Simulation summary

monoclinic ZrO2 [P21/c], Pb on Zr's site, charge 0, atom: Zr with 7 O at 2.05 to 2.28 Å, 3.5 Å from the defect / PBEsol ΔSCF on r2SCAN geometries (remark: such values missed their lab check, which had only other elements) / core-level Zr 3d binding-energy shift (relative to the perfect crystal) -0.08 eV
amorphous Al2O3 with an amorphous ZrO2 overlayer, Zr atom (bonded to 6 O at 1.99 to 2.61 Å; 2.2 Å from the defect's centre; 0.6 Å into the amorphous ZrO2 from the interface) at an O vacancy (charge +2; 0.3 Å into the amorphous Al2O3 from the interface) in a stack / HSE06 ΔSCF (remark: atoms' shifts narrowly missed their lab check; one small model of the interface; includes a wider rearrangement of the stack; atoms move off their sites; the defect has rebonded away from its first site; not converged with the cell's size) / core-level Zr 3d binding-energy shift (relative to the mean line inside the amorphous ZrO2 without the defect) 0.57 eV
layer of (100)-oriented o-Hf0.5Zr0.5O2 with an amorphous SiO2 underlayer, Zr atom (bonded to 7 O at 2.04 to 2.25 Å; 6.3 Å into the orthorhombic Hf0.5Zr0.5O2 from the interface) in a stack / PBEsol ΔSCF on HSE06 geometries (remark: atoms' shifts narrowly missed their lab check; one small model of the interface; the alloy is an ordered stand-in) / core-level Zr 3d binding-energy shift (relative to the mean line inside the orthorhombic Hf0.5Zr0.5O2) -0.01 eV / initial-state part of the Zr 3d shift (relative to the mean line inside the orthorhombic Hf0.5Zr0.5O2) -0.01 eV / final-state (screening) part of the Zr 3d shift (relative to the mean line inside the orthorhombic Hf0.5Zr0.5O2) 0.00 eV